DFT results

Within DD-RSH-CAM, Cs4SeS5 (Cm) (on the lattice of Fr4SeS5) is found to have a computed minimum vertical band gap of 3.542 eV.

Within RS-DDH, CsAlSe2 (Ama2) (keeping the CsAlTe2 lattice) is found to have a computed minimum vertical band gap of 4.457 eV.

KNa2VO4 (I-42m) (at 2.5 GPa) was studied in HSE06, where its computed minimum vertical band gap equals 5.696 eV.

Within HISS, Sc2InAl2N5 (C2/m) is found to have a computed minimum vertical band gap of 3.852 eV.

InAl2P2Sb (Cm) (+2.4% uniaxial strain along [100], other dimensions held) was studied in HSE06, where its computed minimum vertical band gap equals 1.685 eV.

Cd4ZnSeTe4 (I-4m2) ((001) biaxial strain, ε_∥ = -2.25%, ε_⊥ = 0) was studied in r2SCAN, where its computed minimum vertical band gap equals 1.189 eV.

Within PBEsol, Sn2Zn2Se3Te (Cm) is found to have a computed minimum vertical band gap of 0.689 eV.

AgCuAl2S4 (I-4) was studied in PBEsol, where its computed minimum vertical band gap equals 1.628 eV.

NaInSe2 (P-3m1) was studied in HISS, where its computed minimum vertical band gap equals 2.468 eV.

Within r2SCAN, BeCd2Te3 (Cmc2_1) is found to have a computed minimum vertical band gap of 1.911 eV.

Within TASK, InGaAl2P2Sb2 (P2) is found to have a computed minimum vertical band gap of 1.227 eV.

Within SG4, KRbNa2ZrTe4 (P2) is found to have a computed minimum vertical band gap of 1.711 eV.

Within HSE06, AuInS2 (P-4m2) is found to have a computed minimum vertical band gap of 0.240 eV.

AuBiS2 (R-3m) ((0001) in-plane biaxial strain of +1.5%) was studied in LDA, where its computed minimum vertical band gap equals 1.307 eV.

Within M06, YInF6 (Fm-3m) is found to have a computed minimum vertical band gap of 7.954 eV.

Ga5PAs4 (I-4m2) was studied in HSE06, where its computed minimum vertical band gap equals 1.622 eV. Experimentally, GaP0.2As0.8 (alloy, F-43m) has a band gap of 1.67 eV (polycrystal, 1e+17 carriers per cm³, 300 K, direct, electroreflectance).